SbSe2S3F (P1) was studied in HSE06+D3(BJ), where its calculated smallest direct gap equals 1.478 eV and its hole mass (harmonic mean over directions) equals 0.568 m_e.
Within PET-MAD-S 1.6 (machine-learned potential), LaYCu₂Ga₂ (P3̄m1, no. 164) is found to have a shear modulus (Hill average) of 28.27 GPa, a Young's modulus (Hill average) of 74.53 GPa, an elastic constant C11 of 126.4 GPa, an elastic constant C12 of 51.17 GPa, an elastic constant C13 of 51.71 GPa and an elastic constant C33 of 74.54 GPa.